{"formula": "CaNiZn2", "sg": "Cmcm", "xc": "r2SCAN", "imaginary part of the interband dielectric function averaged over 800–2500 nm": 35.0, "average 700–1350 nm optical absorption per particle volume for a small spherical nanoparticle in water [μm² per μm³]": 5.1, "average 400–700 nm optical absorption per particle volume for a small spherical nanoparticle in water [μm² per μm³]": 22.5}
{"formula": "hexagonal AlNbZrC", "sg": "P-6m2", "xc": "r2SCAN", "formation energy from the elements [eV per atom]": -0.67}
{"formula": "tetragonal Mg4BaSi2H2", "sg": "P42/mnm", "xc": "r2SCAN", "volume per atom [Å³ per atom]": 19.0}
{"formula": "tetragonal Nb5Ba2O9", "sg": "P4/mmm", "xc": "r2SCAN, for the best-conducting or the mean polarisation", "remark": "above a zero of ε1 at 0.90 eV that is too damped to count", "energy of the first plasmon for the polarisation of highest conductivity or averaged over polarisations [eV]": 13.37}
{"formula": "orthorhombic Pd5BaP3", "sg": "Cmcm", "xc": "r2SCAN", "formation energy from the elements [eV per atom]": -0.74}
{"formula": "monoclinic PbBr2Cl2", "sg": "C2/m", "xc": "DD-RSH-CAM with spin-orbit coupling", "calculated Eg^dir − Eg (DD-RSH-CAM) [eV]": 0.16}
{"formula": "Be4SbI5", "sg": "Pmm2", "xc": "HSE06", "calculated lowest direct bandgap [eV]": 2.30}
{"formula": "trigonal PdBrF", "sg": "P3m1", "xc": "GW (G₀W₀@r2SCAN)", "calculated band-gap energy [eV]": 2.35}
{"formula": "tetragonal BaCs2F4", "sg": "I-42d", "xc": "r2SCAN, of the electrons alone, at long wavelengths", "refractive index n": 1.567, "birefringence": 0.017}
{"formula": "hexagonal Be2Pt3Ba", "sg": "P6/mmm", "xc": "r2SCAN", "calculated band-gap energy [eV]": 0.00}
{"formula": "RbPb(CO3)F", "sg": "P-6m2", "xc": "HSE06", "calculated lowest direct bandgap [eV]": 4.94}
{"formula": "monoclinic Ta3Rb4SbO12", "sg": "Pm", "xc": "r2SCAN", "volume per atom [Å³ per atom]": 13.1}
{"formula": "cubic BiLiSe2", "sg": "Fd-3m", "xc": "r2SCAN", "remark": "without LO-TO splitting", "highest Γ-point phonon frequency [cm^-1]": 217}
{"formula": "rhombohedral ordered BSe0.25S0.75", "sg": "R-3m", "xc": "r2SCAN+rVV10", "crystallographic density Dx [g cm⁻³]": 3.16, "formation energy ΔEcp relative to the most competing phases [meV/atom]": 9, "cohesive energy per atom [eV per atom]": 5.05}
{"formula": "rhombohedral ordered NaI0.5Br0.5", "sg": "R-3m", "xc": "r2SCAN+rVV10", "volume per atom [Å³ per atom]": 29.1}
{"formula": "monoclinic Li3ClF6", "sg": "Cm", "xc": "HSE06", "magnetic moment per atom [μB/atom]": 0.00}
{"formula": "monoclinic TaOCl2", "sg": "C2/m", "xc": "r2SCAN+D4", "remark": "without LO-TO splitting", "highest Γ-point phonon frequency [cm^-1]": 451}
{"formula": "orthorhombic VSb", "sg": "Cmcm", "xc": "r2SCAN+rVV10", "formation energy from the elements [eV per atom]": -0.28}
{"formula": "monoclinic LuScB2O6", "sg": "P21/c", "xc": "r2SCAN", "electron DOS mass [mₑ]": 3.95, "lightest principal electron mass [mₑ]": 2.01, "electron effective mass in the heaviest direction [mₑ]": 5.34, "interband spacing to the next-higher band at the electron band edge [eV]": 0.00, "hole density-of-states effective mass [mₑ]": 4.23, "lowest hole effective mass in any crystal direction [mₑ]": 1.47}
{"formula": "monoclinic CdAsS3", "sg": "C2/m", "xc": "r2SCAN, of the electrons alone, at long wavelengths", "birefringence": 0.462, "refractive index n": 2.480}
{"formula": "SrAu2GeS4", "sg": "I222", "xc": "PBE", "magnetic moment per atom [μB/atom]": 0.00}
{"formula": "K4ZnAs2", "sg": "R-3m", "xc": "HSE06", "calculated lowest direct bandgap [eV]": 1.44}
{"formula": "cubic AgMg3", "sg": "Fm-3m", "xc": "r2SCAN", "solar absorptivity of a planar surface [%]": 22, "negative of the ratio of the real to the imaginary part of the permittivity at 300 nm": 3.56, "reflectance at 300 nm [%]": 83, "daylight transmittance at a film thickness of 10 nm [%]": 17, "polarised reflectance contrast ΔR at 300 nm [points]": 0}
{"formula": "hexagonal CrNbSi", "sg": "P-62m", "xc": "r2SCAN", "current spin polarisation (positive for majority spin) [%]": -16, "minimum plasma frequency over all directions [eV]": 1.81, "intraband plasma frequency maximised over crystal directions [eV]": 2.24, "electron mean free path–resistivity product λρ_0 [10⁻¹⁶ Ω m²]": 30.9, "best-axis resistivity scaling figure of merit ρ0 × λ [10⁻¹⁶ Ω m²]": 24.9, "product of bulk resistivity and mean free path along the least favourable axis [10⁻¹⁶ Ω m²]": 35.2}